## GaBr2I (C2/m)
r2SCAN+rVV10 results
CBM effective mass: 0.49 m_e

## ordered Y2Se2.5S0.5 (P-1)
DFT (r2SCAN) results
CBM effective mass: 0.48 m_e

## SnGe3Se8 (C2)
DFT (PBEsol) results
CBM effective mass: 0.24 m_e

## CdCaCs2P2 (P-4m2)
DFT (PBEsol) results
CBM effective mass: 0.20 m_e